r2SCAN+U predicts that triclinic Na<sub>15</sub>W<sub>4</sub>O<sub>20</sub> in P-1, No. 2 has an enthalpy of formation of -2.11 eV per atom. r2SCANh predicts that Ca11ZrC24 in C2/m has an enthalpy of formation of -0.14 eV per atom. r2SCAN+rVV10 predicts that KB5C in P31 has an atomic volume of 9.9 A^3/atom. r2SCAN+U gives triclinic Ba<sub>8</sub>Cu<sub>3</sub>(HAsO<sub>4</sub>)(AsO<sub>4</sub>)<sub>6</sub>(SO<sub>4</sub>) in P1, No. 1 (remark: the magnetic order is undecided) a magnetization M of 0.02 μ_B/atom. the study of a defect (r2SCAN+rVV10, against HSE06's band edges) gives H in an interstitial position in monoclinic TaI<sub>3</sub>Br in C2/m, No. 12 a defect formation energy for a midgap Fermi level, minimized over the allowed atomic chemical potentials of 0.95 eV. DFT (r2SCAN) gives hexagonal CaBe<sub>3</sub>O<sub>4</sub>(0001) in P-62c, No. 190 a surface energy σ of 1.00 J/m^2. r2SCAN+rVV10 gives rock salt lanthanum monoxide in Fm-3m, No. 225 a calculated density of 7.62 g/cc, an E<sub>compound</sub> − E<sub>competing</sub> phases of -15 meV/atom, an energy of cohesion of 6.67 eV per atom and a density of states at the Fermi level of 0.51 per eV per atom. hybrid DFT (HSE06) predicts that tetragonal BaSrO<sub>2</sub> in P4/mmm, No. 123 has a theoretical VBM–CBM gap of 3.57 eV. DFT (r2SCAN) predicts that LiIr2Sn2Ge2 in Cmce has an atomic volume of 17.0 A^3/atom. DFT (r2SCAN) gives triclinic Li<sub>8</sub>MgAl<sub>10</sub>O<sub>20</sub> in P-1, No. 2 a theoretical VBM–CBM gap of 7.20 eV. vdW-DF-cx gives Rb2Na4Ba6Sr3Te12 in P-3m1 an enthalpy of formation of -1.49 eV per atom. r2SCAN+rVV10 gives triclinic K<sub>2</sub>PbSnBr<sub>2</sub>Cl<sub>4</sub>(011) in P1, No. 1 (remark: perhaps lowered by a distortion) a surface energy σ of 0.27 J/m^2. DFT (r2SCAN) predicts that tetragonal FeGa(100) in P4/mmm, No. 123 has a surface energy σ of 1.45 J/m^2. DFT (r2SCAN) predicts that monoclinic BiHf<sub>17</sub>Sn<sub>6</sub>O<sub>48</sub> in C2, No. 5 has a magnetization M of 0.00 μ_B/atom. DFT (r2SCAN) predicts that triclinic PbLa<sub>7</sub>GaAl<sub>7</sub>O<sub>24</sub>(01-1) in P1, No. 1 has a surface energy σ of 1.46 J/m^2. r2SCAN+rVV10 gives rhombohedral Al<sub>7</sub>Ge<sub>2</sub>P<sub>7</sub> in R3m, No. 160 a magnetization M of 0.00 μ_B/atom. HSEsol gives rhombohedral YPaO<sub>4</sub> in R-3m, No. 166 a theoretical VBM–CBM gap of 3.99 eV. DFT (r2SCAN) gives Y5Cu4Zr10N20 in C2/m a calculated density of 5.80 g/cc, an energy of cohesion of 6.35 eV per atom and a density of states at the Fermi level of 0.30 per eV per atom. hybrid DFT (HSE06) predicts that monoclinic Pb<sub>2</sub>SiO<sub>5</sub> in C2/c, No. 15 has a theoretical smallest direct gap of 2.90 eV. r2SCAN+U, at the ground state's structure predicts that Gd2Si2O7 in Pnma has an estimated depth of the Ce³⁺ 5d level below the conduction band edge of 0.70 eV. r2SCAN+rVV10 predicts that orthorhombic La<sub>2</sub>ThSiTe<sub>3</sub> in P2<sub>1</sub>2<sub>1</sub>2<sub>1</sub>, No. 19 has a calculated density of 7.26 g/cc, an E<sub>compound</sub> − E<sub>competing</sub> phases of 130 meV/atom and an energy of cohesion of 5.31 eV per atom. hybrid DFT (HSE06) predicts that trigonal SrMg<sub>5</sub>P<sub>4</sub> in P-3m1, No. 164 has an atomic volume of 21.2 A^3/atom. DFT (r2SCAN) gives Mn3V3O8 in P-1 an enthalpy of formation of -2.38 eV per atom. hybrid DFT (HSE06) predicts that orthorhombic RbTaTeO<sub>6</sub> in Imma, No. 74 has an atomic volume of 15.1 A^3/atom.